First-principles data

Sr3NbFe2O9 (P-3m1, no. 164) | HSE06 | maximum site-projected spin moment 3.998 μB
CuV2F12 (P-1) | LDA | maximum site-projected spin moment 0.660 μB